{"compound": "trigonal Ti3Si5C8", "space_group": "P3m1, no. 156", "method": "TASK", "calculated smallest direct gap [eV]": 1.236}